{"compound": "gaseous IrCp(C2H4)2", "method": "PBE0-D3(BJ)", "shortest Ir-C bond length (center to ligand) [angstrom]": 2.094, "maximum centre–ligand Ir–C bond distance [angstrom]": 2.259, "intrinsic atomic orbital charge on the central Ir [e]": 0.87, "Bader charge of the central Ir atom [e]": 0.60}
{"compound": "an adlayer of SiH on Si-terminated C49-TiSi2(021) (axes a < c < b)", "system": "1.36 nm² cell", "method": "optB88-vdW//rev-vdW-DF2", "remark": "not checked against measurements", "E_form per adsorbate (mean, 0.7 nm⁻², reference states SiH4(g), H2(g)) [eV]": -0.49, "E_form per adsorbate (mean, 2.2 nm⁻², reference states SiH4(g), H2(g)) [eV]": -0.50, "E_form per adsorbate (mean, 3.7 nm⁻², reference states SiH4(g), H2(g)) [eV]": -0.41, "E_form per adsorbate (mean, 5.9 nm⁻², reference states SiH4(g), H2(g)) [eV]": -0.37, "E_form per adsorbate (mean, 7.4 nm⁻², reference states SiH4(g), H2(g)) [eV]": -0.34, "E_form per adsorbate (mean, 9.6 nm⁻², reference states SiH4(g), H2(g)) [eV]": -0.28}
{"compound": "Si2H6* → 2 SiH3* on O-precovered Mo(110) (10.7 O/nm²)", "system": "1.12 nm² cell", "method": "harmonic transition-state theory on rev-vdW-DF2", "remark": "this method missed its lab check on clean surfaces' barriers; the layer rearranges into a higher form than its reference, and a lower one may exist; an adsorbed state may be short-lived; the layer has a lower arrangement that the search missed", "log10 of the site-normalized backward rate constant in s⁻¹ at unit coverages, 300 °C": -7.1}
{"compound": "amorphous SiO2 surface with an OH density of 4.1 nm⁻²", "system": "reaction O-H* + MoOCl4 → O-MoOCl3* + HCl at a full inhibitor layer of bis(dimethylamino)dimethylsilane (bound by SiMe2(NMe2)2 + H* → SiC4H12N* + C2H7N; 2.1 per nm²), 1.45 nm² cell, gas at 10 Pa", "method": "transition-state theory on r2SCAN+rVV10", "remark": "not checked against measurements; one patch of a glass that a learned potential made; the slab has a lower form; with estimated vibrations", "log10 k_r (reverse reaction, k_r in s⁻¹) at 400 °C": 11.1, "lg of the reactive collision probability at the surface at 400 °C": -7.0}
{"compound": "gaseous AlH2I⁺", "system": "doublet, cation of: dihydridoiodoaluminium", "method": "ωB97X-D3(BJ)", "harmonic frequency 1 of 6 (lowest to highest) [1/cm]": 250, "harmonic frequency 2 of 6 (lowest to highest) [1/cm]": 285, "harmonic frequency 3 of 6 (lowest to highest) [1/cm]": 549, "harmonic frequency 4 of 6 (lowest to highest) [1/cm]": 658, "harmonic frequency 5 of 6 (lowest to highest) [1/cm]": 2040, "harmonic frequency 6 of 6 (lowest to highest) [1/cm]": 2095}
{"compound": "La,Y-codoped polar orthorhombic (Pca2_1) ZrO2 with La on 3.12% and Y on 3.12% of the cation sites and compensating vacancies on 1.56% of the O sites", "system": "stress-free, one quasi-random Zr30LaYO63 cell, uniform polarization reversal through the tetragonal structure", "method": "GGA-PBEsol", "remark": "the same calculation in r2SCAN+rVV10 missed its lab check; real films switch at far lower fields", "intrinsic coercive field from max. dE/dP along the path, forward switching [MV/cm]": 8.2, "E_c,int from the path's maximum slope, backward direction [MV/cm]": 5.0}
{"compound": "Al(CH3CH(CH2)CH3)F2/CoAl(110) (Al/Co-terminated)", "method": "RPBE//rev-vdW-DF2", "remark": "the same calculation in rev-vdW-DF2 missed its lab check on binding energies", "harmonic ΔG_ads at 200 °C, 10 Pa [eV]": 0.66, "harmonic ΔG_ads at 300 °C, 10 Pa [eV]": 0.95, "harmonic ΔG_ads at 400 °C, 10 Pa [eV]": 1.24}
{"compound": "monoclinic (P21/c) ZrO2 with La on 6.25% of cation sites and H on 3.12% of anion sites", "system": "stress-free, one quasi-random Zr30La2O62H2 cell", "method": "DFT-LDA", "remark": "not checked against measurements", "direction-averaged optical permittivity": 5.31}
{"compound": "reaction 3/2 [RhCl3]2(g) + 7 SiH4(g) → Rh3Si4(s) + 3 SiHCl3(g) + 25/2 H2(g)", "method": "rev-vdW-DF2", "remark": "this method missed its lab check, putting depositions too far uphill", "ΔE_elec of reaction [eV]": -18.00, "Gibbs free energy change at 200 °C for gaseous reactants and products each at 1 bar [eV]": -21.43, "Gibbs free energy change at 300 °C for gaseous reactants and products each at 1 bar [eV]": -22.07, "Gibbs free energy change at 400 °C for gaseous reactants and products each at 1 bar [eV]": -22.73}
{"compound": "transition state in the aqueous cleavage of the Si-H bond of Si(SiH3)3-H (a cluster model of silicon) by HCl", "system": "3 further explicit waters, etchant at 1 mol/L, its parts already together, direct path with no adduct; at this point: Si-Cl forms, Si-H breaks and H transfer", "method": "ωB97M-V/SMD//B3LYP-D4", "Si(central)–H(leaving) Wiberg index": 0.34, "IAO charge on the central Si atom [e]": 0.15, "q_IAO(leaving H) [e]": -0.22, "Wiberg bond order of the Si–Cl bond being formed": 0.44}
{"compound": "zero-bias junction of w-GaN(0001) with C-terminated TaC(111) on both sides", "system": "8 cation planes thick, rock-salt TaC strained to fit the film, single domain", "method": "r2SCAN+rVV10", "remark": "not checked against measurements; an interface reacted", "E_z in the film (+z along the out-of-plane polarization) [MV/cm]": 5.0}
{"compound": "amorphous WO3 with 4.1 OH/nm² (model of the native oxide on W)", "system": "reaction [C4H9S]* + MoCl5 → Cl* + [C4H9S]MoCl4 at a full inhibitor layer of butanethiol (bound by BuSH + OH* → C4H9S* + H2O; 4.1 per nm²), 1.46 nm² cell, gas at 10 Pa", "method": "transition-state theory on optB88-vdW//r2SCAN+rVV10", "remark": "not checked against measurements; a lower path may exist; an unconfirmed saddle; one patch of a glass that a learned potential made; with estimated vibrations", "Arrhenius E_a of the reaction from the adsorbed state at 400 °C [eV]": 1.02, "log10 of the first-order rate constant for reaction of the adsorbed species, in s⁻¹, at 400 °C": 4.8, "lg of the reactive collision probability at the surface at 400 °C": -6.4}
{"compound": "ZrSiTe", "space_group": "P4/nmm", "system": "r2SCAN structure", "method": "LAK", "remark": "without dispersion, so weakly bound layers or chains may lie too far apart", "Fermi velocity averaged over the Fermi surface [×10⁵ m/s]": 7.44}
{"compound": "zinc blende AlN with Zn on 25% of the cation sites and Hf on 25% of the cation sites", "system": "stress-free, one quasi-random Al24Zn12Hf12N48 cell", "method": "r2SCAN meta-GGA", "remark": "not checked against measurements", "energy relative to the wurtzite phase [meV per formula unit]": 51.3}
{"compound": "dissociation of SFCl⁻ into SF⁻ and Cl in the gas phase", "method": "ωB97M-V//ωB97X-D3(BJ)", "remark": "not checked against measurements", "dissociation energy D_0 [eV]": 2.35}
{"compound": "clean W(110)", "system": "reaction Hf(OtBu)4 → C16H35HfO4* + H* (by C-H scission; Hf(OtBu)4 = tetrakis(tert-butoxo)hafnium) at a full inhibitor layer of acetylacetone (enol) (bound by Hacac → C5H7O2* + ½ H2; 2.7 per nm²), 1.48 nm² cell, gas at 10 Pa", "method": "transition-state theory on rev-vdW-DF2//r2SCAN+rVV10", "remark": "not checked against measurements; with estimated vibrations", "Arrhenius E_a of the reaction from the adsorbed state at 250 °C [eV]": 2.53, "log10 of the first-order rate constant for reaction of the adsorbed species, in s⁻¹, at 250 °C": -14.6, "log10 k_r (reverse reaction, k_r in s⁻¹) at 250 °C": 12.4, "lg of the reactive collision probability at the surface at 250 °C": -29.8}